Computed values

Crystal  Symmetry  Theory  Energy of formation [eV per atom]
HfTi$_2$C$_3$  P$\bar{3}$m1  r2SCAN  -0.81